When barium stannate (110) on BaCu4S3(011) is calculated with r2SCAN+rVV10, the work of separation is 0.913 J/m², the shortest distance across is 1.92 Å and the interface dipole is 0.187 eV.
We ran r2SCAN+rVV10 on zirconium pentatelluride (010) on gallium arsenide (111)A, coincidence cell 2 and found that its shortest distance across is 2.62 Å and its interface dipole is -0.0697 eV.